amorphous In89W11 oxide | r2SCAN+rVV10 (remark: a learned potential made the glass; this method failed its lab check; its conductivities tend to be low) | harmonic (Allen-Feldman) thermal conductivity at 100 K 0.440 W m⁻¹ K⁻¹ | harmonic (Allen-Feldman) thermal conductivity at 150 K 0.570 W m⁻¹ K⁻¹ | harmonic (Allen-Feldman) thermal conductivity at 200 K 0.659 W m⁻¹ K⁻¹ | harmonic (Allen-Feldman) thermal conductivity at 250 K 0.720 W m⁻¹ K⁻¹ | harmonic (Allen-Feldman) thermal conductivity at 400 K 0.812 W m⁻¹ K⁻¹ | harmonic (Allen-Feldman) thermal conductivity at 500 K 0.839 W m⁻¹ K⁻¹